First-principles data

[the study of doping limits (r2SCAN, against HSE06's band edges)] cubic PbZn7Al16O32 (#215): n-type doping limit below the CBM = 2.70 eV
[r²SCAN] rhombohedral Lu4HfGe3O14 (#166): formation energy from the elements = -3.06 eV atom⁻¹
[r²SCAN] monoclinic CuUVO6 (#14): modulus of rigidity = 18 GPa, E = 48 GPa
[r²SCAN] triclinic Mg2PtO4 (#1): formation energy from the elements = -1.99 eV atom⁻¹
[an optimally tuned hybrid with spin-orbit coupling] orthorhombic Al4PS2Br5 (#36): computed electronic band gap = 5.80 eV
[the study of adsorption in BEEF-vdW (on RPBE's structures)] BaPtSb (P213), (110) surface, slab: large: BEEF-vdW error estimate for E_ads(H) = 0.10 eV, BEEF-vdW ensemble spread in ΔE_ads(CO) = 0.17 eV, BEEF-vdW ensemble uncertainty in the adsorption energy difference between H and CO = 0.11 eV
[r²SCAN] tetragonal FePt2Cd (#123), elements: metals: lowest antisite pair formation energy = 1.28 eV
[r²SCAN] monoclinic Cs2Hf9N12 (#12): density ρ = 9.88 g/cm^3, energy relative to competing phases = 37 meV atom⁻¹, E_coh per atom = 6.72 eV atom⁻¹, density of states at the Fermi level = 0.17 per eV per atom
[HSE06] triclinic (NH4)4Rb4NaCd6InF24 (#2): computed E_g (with SOC) = 5.28 eV
[r²SCAN] SiNF (Pca21): modulus of rigidity = 42 GPa, E = 99 GPa
[r²SCAN] rhombohedral Cd3SiO5(01-12) (#160): surface formation energy = 0.86 J m-2
[r²SCAN] tetragonal BaLaHf2N4(001) (#129): surface formation energy = 0.41 J m-2
[r²SCAN] triclinic MnBeZn14Ge16As24P8 (#1): max. atomic moment = 4.03 Bohr magnetons, magnetization = 0.00 T, E(lowest non-FM order) − E(FM) = -3 meV per magnetic atom
[r²SCAN] rhombohedral Sc2SeS (#160): net spin moment = 0.00 μB per atom
[r²SCAN] Cu3Be8Si (R3m): net spin moment = 0.00 μB per atom
[r2SCAN+rVV10] triclinic Na2ZrGe2O7(110) (#2): surface formation energy = 1.02 J m-2
[HSE06] trigonal Ga2Al2Si11C11O6 (#156): computed minimum vertical gap between the valence and conduction bands = 2.79 eV, computed E_g (with SOC) = 2.42 eV
[r²SCAN] orthorhombic Ru3SeS5 (#31): formation energy from the elements = -0.63 eV atom⁻¹
[r²SCAN] rhombohedral SrHf2TiN4 (#166): formation energy from the elements = -1.73 eV atom⁻¹
[r²SCAN] Zr4C2SCl3 (P-3m1): formation energy from the elements = -1.68 eV atom⁻¹
[r2SCAN+U+rVV10] orthorhombic VO[BO2F(OH)] (#19): formation energy from the elements = -2.21 eV atom⁻¹
[r²SCAN] tetragonal Ni8Al2P (#139): formation energy from the elements = -0.47 eV atom⁻¹
[PBEsol] cubic CsNaO (#198): computed electronic band gap = 2.06 eV
[r2SCAN+rVV10] Cs2HfI4Br2 (P42/mnm): average volume per atom = 40.6 Å³ per atom